Simulation summary

- In2GaAl2As5 (space group I-4m2, #119), keeping the In2GaAl2P5 lattice: HSE calculated band gap 1.81 eV